Computed values

tetragonal LaZn$_2$Ge [P4/mmm, #123] was studied in DFT-r2SCAN (remark: metallic, and in good metals electrons carry most of the heat), where its Pugh's ratio B/G equals 1.58, its longitudinal wave velocity equals 4.19 km/s, its shear wave velocity equals 2.46 km/s, its v$_m$ equals 2.72 km/s, its Θ$_D$ equals 291 K and its κ$_{ph}$,min equals 0.65 W/(m K).
orthorhombic SmErS$_2$Br$_2$ [Pmm2, #25] was studied in r²SCAN+rVV10 (remark: 4f levels left out), where its formation energy relative to the convex hull equals 37 meV per atom and its density ρ equals 5.10 g/cm³.
Within DFT-r2SCAN, hexagonal Zr$_3$MnAl$_3$Ge$_2$ [P$\bar{6}$2m, #189] is found to have a ρλ along the worst axis of 49.3 ×10⁻¹⁶ Ω m².
Y2Si [P-62m] was studied in DFT-r2SCAN (remark: metallic, and in good metals electrons carry most of the heat), where its Pugh's ratio B/G equals 1.55, its longitudinal wave velocity equals 5.40 km/s, its shear wave velocity equals 3.18 km/s, its v$_m$ equals 3.53 km/s, its Θ$_D$ equals 357 K and its κ$_{ph}$,min equals 0.76 W/(m K).
Within r²SCAN+rVV10 shifted to the HSE06 gap, monoclinic Tl$_3$La$_2$NpTe$_6$ [C2/m, #12] is found to have a b-axis refractive index at 589 nm of 3.53, an index of refraction for 589 nm light polarized perpendicular to the bc-plane of 3.52 and an index of refraction along c at a wavelength of 589 nm of 3.54.
C3H8AgN5S3 [C2/c, #15] was studied in r²SCAN+rVV10, where its heat of formation equals -0.18 eV atom⁻¹.
triclinic C$_4$H$_{13}$GaN$_2$ [P$\bar{1}$, #2] was studied in r²SCAN+SOC, where its valence-band spin splitting Δ$_v$ equals 0.00 meV, its linear-in-k valence-band spin-splitting parameter equals 0.00 eV Å, its energy separation of the spin-split conduction bands equals 0.00 meV and its linear spin-splitting coefficient of the conduction band equals 0.00 eV Å.
Within DFT-r2SCAN, diamond-cubic Ge [Fd$\bar{3}$m, #227] is found to have a bulk modulus B$_0$ of 72 GPa. Experiment gives it a bulk modulus of 75 GPa (diamond, 300 K).
Within DFT-r2SCAN, ScTiAg [Cmcm] is found to have a density of electronic states at ε$_F$ of 0.80 per eV per atom.
Within DFT-HSE06, orthorhombic K$_2$PtP$_2$ [Cmcm, #63] is found to have a calculated smallest direct band-gap energy E$_g$,dir of 1.26 eV, a calculated E$_g$ (with SOC) of 1.13 eV and a calculated direct band gap with SOC of 1.20 eV.
hexagonal CaSn$_5$ [P6/mmm, #191] was studied in DFT-r2SCAN, where its imaginary dielectric function ε$_2$ (interband only) at 0.5 eV equals 106, its imaginary dielectric function ε$_2$ (interband only) at 0.75 eV equals 72, its imaginary dielectric function ε$_2$ (interband only) at 1 eV equals 62, its imaginary dielectric function ε$_2$ (interband only) at 1.25 eV equals 64, its imaginary dielectric function ε$_2$ (interband only) at 1.5 eV equals 50 and its imaginary dielectric function ε$_2$ (interband only) at 2 eV equals 24.
Within r²SCAN+rVV10, AuCl4K [No. 14] is found to have a 3p-projected electron count per K site in the occupied bands of 6.0, a band center ε_3p − E$_{VBM}$ of occupied K states of -11.46 eV, a 5d-projected electron count per Au site in the occupied bands of 9.0, a band center ε_5d − E$_{VBM}$ of occupied Au states of -3.66 eV, a 3p-projected electron count per Cl site in the occupied bands of 5.4 and a band center ε_3p − E$_{VBM}$ of occupied Cl states of -1.73 eV.
Within DFT-r2SCAN, tetragonal YSc$_2$AgO [P4/mmm, #123] is found to have an average QTAIM charge of Y of 1.51 e, an average QTAIM charge of Sc of 1.35 e, an average QTAIM charge of Ag of -2.60 e and an average QTAIM charge of O of -1.60 e.
Within DFT-r2SCAN, orthorhombic Cu$_2$SnSeS$_2$ [Cmc2$_1$, #36] is found to have an imaginary dielectric function ε$_2$ (interband only) at 3 eV of 6.5 and an imaginary dielectric function ε$_2$ (interband only) at 5 eV of 8.0.
Ba2Cu2O3 [C2/m] was studied in DFT-r2SCAN, where its 44 component of the elastic stiffness tensor in Voigt notation equals 19.0 GPa, its 55 component of the elastic stiffness tensor in Voigt notation equals 34.6 GPa, its 66 component of the elastic stiffness tensor in Voigt notation equals 13.7 GPa, its 15 component of the elastic stiffness tensor in Voigt notation equals -22.1 GPa, its 25 component of the elastic stiffness tensor in Voigt notation equals -4.0 GPa and its 35 component of the elastic stiffness tensor in Voigt notation equals -10.8 GPa.
tetragonal SrMg$_2$AuZn [I4mm, #107] was studied in DFT-r2SCAN, where its cell volume per atom equals 23.8 Å3/atom.